Calculated properties

formula & space group & functional & E$_{mix}$ (ref. ZrTiO$_4$ and ZrHfO$_4$, both Cmmm) [meV/atom] \\
\hline
Zr$_2$HfTiO$_8$ & Immm, orthorhombic & LDA & 2.465 \\